formula; space group; case; theory; remark; theoretical VBM–CBM gap [eV]
La3Cu; P4/mmm; (110) surface, 12.8 Å film; HSE06; -; 0.00
RuFeIrSi; F-43m; -; HSE06; -; 0.00
InSbS2; Cm; -; RS-DDH; -; 0.72
Co4PdNi; P3m1; -; PBEsol; -; 0.00
B4CO4 (110); I-4; t_film = 16.1 Å; LDA; -; 3.92
WMoTe4; Pmn21; sheet, 1 layer; rev-vdW-DF2; -; 0.00
La2Zn6Ge3; P-62m; -; r2SCAN; -; 0.00
Ta3TiC4; R-3m; (11-20) surface, 7.8 Å film; r2SCAN; -; 0.00
Y3ZnGa3Ge2 (10-10); P-62m; t_film = 6.1 Å; HSE06; -; 0.00
NiCu5 (010); Amm2; t_film = 7.5 Å; r²SCAN+rVV10; -; 0.00
Rb2LiCrBr6 (10-10); P-3m1; t_film = 6.3 Å; MS1; -; 2.65
YRhPdZn (110); F-43m; t_film = 4.5 Å; HSE06; -; 0.00
Ca3Cu3AsPSb; P-62c; -; HSE06; -; 0.28
Al3GaP2As2; P-1; -; PBEsol; -; 0.38
Pd3AuZn; C2/c; (001) surface, 6.8 Å film; PBEsol; -; 0.00
VZrCN; R-3m; (11-20) surface, 6.2 Å film; r2SCAN; -; 0.00
LaRhPdP2 (100); P4/nmm; t_film = 6.3 Å; HSE06; -; 0.00
Y4ZnGa3; Imm2; -; r2SCAN; -; 0.00
AgAt (110); F-43m; t_film = 14.1 Å; HISS; doubtful: the cells may differ in a second way, such as a distortion that only some of them made, so their differences needn't come from the stated change; 2.05
Cd3Zn2S2Te3 (100); Imm2; t_film = 6.4 Å; PBEsol; -; 0.95
CsZnAs (010); C2/m; t_film = 10.4 Å; HSE12s; -; 1.52
Ca3Cu6As3Sb2P; P31m; -; PBEsol; -; 0.00
KCuTe (11-20); P63/mmc; t_film = 6.6 Å; HSE12s; -; 2.62
Nb2GaC; R-3m; -; HSE06; -; 0.00
pyrite-type PdN2; Pa-3; -; PBEsol+DMFT; -; 0.00
PtIn2; -; (101) thin film, ca. 11 Å thick, outermost indium exchanged for cadmium; HSE12; -; 0.00
Cs3CrF6; Fm-3m; -; DD-RSH-CAM; -; 11.05
AgGeSiP3 (010); Cm; t_film = 5.6 Å; r²SCAN+SOC; -; 0.00
ZrNiBi; F-43m; (110) surface, 11.0 Å film; r2SCAN; -; 0.00
HfAgZn (11-20); P-6m2; t_film = 9.0 Å; HSE06; -; 0.00
ScBiSe3; P21/m; (100) surface, 13.0 Å film; PBEsol; -; 0.79
Au2Sb; P63/mmc; (11-20) surface, 6.2 Å film; HSE06; -; 0.00